Computed values

orthorhombic AlSc3YN5 (No. 44) / BEEF-vdW (remark: doubtful) / electron effective mass 0.29 electron masses
orthorhombic Ga3Al3Mn2 (No. 21), biaxial ε_∥ = -2.4%, (001) plane / PBEsol / magnetic moment 0.44 μB per atom
tetragonal Zn4O3S (No. 121), [110] axis strained uniaxially by +0.8% / optB88-vdW / hole mass (harmonic mean over directions) 0.435 m_e
CdGd3O (R-3m), -3% uniaxial strain along [0001], other dimensions held / HISS / largest spin moment on one atom 7.068 μB